Calculated properties

HgSn2Br4 [Cc] by r2SCAN+rVV10 -> ΔE_hull 81 meV atom⁻¹, crystal binding energy relative to isolated atoms 2.58 eV per atom, density ρ 5.25 g/cm^3, spin-orbit-corrected formation energy per atom -0.614 eV per atom
Ge3RhV12 [No. 47] by DFT-r2SCAN -> PDOS(EF) of vanadium 3d orbitals per eV per atom of V 1.14, PDOS(EF) of rhodium 4d orbitals per eV per atom of Rh 0.36, PDOS(EF) of germanium 4s orbitals per eV per atom of Ge 0.015, PDOS(EF) of germanium 4p orbitals per eV per atom of Ge 0.14
alpha-gallia [No. 167] by r2SCAN + spin-orbit coupling -> valence-band spin splitting Δv 0.00 meV, VB spin-splitting coefficient α 0.00 eV Å, spin splitting of the conduction band 0.00 meV, spin-splitting strength α in the conduction band 0.00 eV Å
TiFe5 [Cmmm] by DFT-r2SCAN -> CIE 1976 lightness 79, color coordinate a* 0.00, CIELAB b* 2, CIELAB chroma 2
PdCuAg2 [F-43m] by DFT-r2SCAN -> R(450 nm) 56 %, R(550 nm) 56 %, R(633 nm) 59 %, R(650 nm) 61 %
As2Ca5O12Si [No. 19] by DFT-r2SCAN -> non-SOC r2SCAN band gap 4.48 eV
Au3Mg5 [No. 193] by DFT-r2SCAN -> imaginary part of the interband dielectric function at 0.5 eV 148, imaginary part of the interband dielectric function at 0.75 eV 83, imaginary part of the interband dielectric function at 1 eV 71, imaginary part of the interband dielectric function at 1.25 eV 38, imaginary part of the interband dielectric function at 1.5 eV 22, imaginary part of the interband dielectric function at 2 eV 12
AgAl2InSc4 [No. 166] by DFT-r2SCAN -> imaginary part of the interband dielectric function at 3 eV 13, imaginary part of the interband dielectric function at 5 eV 7.2
Bi2FeO6 [No. 150] by r2SCAN+U -> density ρ 8.14 g/cm^3
Br7In3Np [No. 8] by r2SCAN+U -> volume 36.0 Å³ per atom
C7H13CoN12 [No. 2] by r2SCAN+rVV10 -> nearest-neighbour N–H distance 1.02 Å, nearest-neighbour C–H distance 1.08 Å, NN N–N separation 1.15 Å, nearest-neighbour C–N distance 1.34 Å, nearest-neighbour Co–N distance 1.94 Å
Li3Sr2C6O6N6F [P63/m] by DFT-r2SCAN -> average volume of lithium atoms by Bader partitioning 3.3 Å³, average volume of strontium atoms by Bader partitioning 16.3 Å³, average volume of carbon atoms by Bader partitioning 3.9 Å³, average volume of oxygen atoms by Bader partitioning 14.9 Å³, average volume of nitrogen atoms by Bader partitioning 13.0 Å³, average volume of fluorine atoms by Bader partitioning 13.7 Å³
ordered Hf0.5Zr0.5Ir [No. 63], 193Ir Mössbauer spectrum by DFT-r2SCAN -> mean isomer shift δ with respect to metallic iridium 1.69 mm/s
CsCuTeBr6 [C2] by r2SCAN+rVV10 -> volume 36.1 Å³ per atom
Fe3SnTi2 [No. 194] by DFT-r2SCAN -> unscreened plasma frequency 2.38 eV, Fermi velocity vF (rms) 2.57 ×10⁵ m/s, resistivity–mean free path product (ρλ) 25.7 ×10⁻¹⁶ Ω m², smallest principal plasma frequency 1.93 eV, maximum Drude plasma frequency 3.09 eV, product of resistivity and electron mean free path along the most favourable axis 17.5 ×10⁻¹⁶ Ω m²
C13H16O [Cc] by r2SCAN+rVV10 -> E_form -0.12 eV per atom
Al4O12Sb2Sr [No. 87] by DFT-r2SCAN -> conduction-band effective mass 0.45 m₀
Ca2F8HgLi [No. 2] by r2SCAN shifted to the HSE06 gap -> refractive index extrapolated to infinite wavelength 1.74, ε∞ 3.04, index of refraction n for 589 nm light 1.87, double refraction at long wavelengths 0.393, birefringence value (Δn) at λ = 589 nm 0.739, threshold energy for direct absorption of 1 per micrometer 1.93 eV
BiGe3Te4Y8 [No. 166] by r2SCAN+rVV10 -> shear elastic modulus 43.3 GPa, Young modulus 107 GPa, Poisson ratio 0.23, density ρ 6.08 g/cm^3, K 65.7 GPa, universal anisotropy 0.67
Mn2Pd3Au4 [C2/m] by DFT-r2SCAN -> shear elastic modulus 46.5 GPa, Young modulus 127 GPa, Poisson ratio 0.36, density ρ 14 g/cm^3, K 152 GPa, universal anisotropy 0.88
Cl10Gd6Ru [No. 2] by r2SCAN+rVV10 -> average QTAIM charge of Gd 1.70 e, average QTAIM charge of Ru -2.47 e, average QTAIM charge of Cl -0.78 e
IrSSe2Y4 [No. 74] by DFT-r2SCAN -> DOS at the Fermi level 0.62 per eV per atom
LaAg2F11 [Ibam] by DFT-r2SCAN -> me*[001] 3.8 m₀, me* along b 6.9 m₀, electron effective mass me* along the a direction 9.3 m₀
Ag2BaSn2 [No. 129] by DFT-r2SCAN -> E_form -0.41 eV per atom